Q: What does r2SCAN give for HfZrO4 in P-1?
A: The effective mass of conduction electrons along a direction inclined 16° to the reciprocal lattice vector a* is 1.1 m0, the effective electron mass at 17° to the b* axis is 1.4 m0 and the electron effective mass me* at 15° from c is 6.3 m0.

Q: What does r2SCAN give for V4InC3 in P63/mmc?
A: The g(EF) is 0.39 per eV per atom.

Task: estimate the HSE06 result for K2NiVS4 in Fddd.
Answer: magnitude of the largest Ni magnetic moment within atomic spheres 0.92 μB and magnitude of the largest V magnetic moment within atomic spheres 0.17 μB

Task: estimate the r2SCAN result for Ni8Pt6Zn in P-1.
Answer: electric field gradient (EFG) Vzz at zinc nuclei 3.00 ×10²¹ V/m², asymmetry parameter η of the Zn EFG tensor 0.13, magnitude of CQ(Zn) 8.84 MHz and highest Zn NQR frequency 2.64 MHz

Q: What does r2SCAN give for SrCaSn6 in P-6m2?
A: The real part ε1 of the complex permittivity for 633 nm light is -16 and the imaginary part of the dielectric function at 633 nm is 26.

Q: What does r2SCAN give for MnPd12Cu3 in P4/mmm?
A: The E_form is -0.14 eV atom⁻¹.

Q: What does r2SCAN give for Zr2PdCu3Al2 in P3m1?
A: The zirconium 4d density of states at the Fermi energy per eV per zirconium atom is 0.67, the palladium 4d density of states at the Fermi energy per eV per palladium atom is 0.14, the copper 3d density of states at the Fermi energy per eV per copper atom is 0.095 and the aluminum 3p density of states at the Fermi energy per eV per aluminum atom is 0.27.

Q: What does HSE06 give for Ba3CaNp2O9 in C2/m?
A: The calculated min. direct gap is 3.11 eV.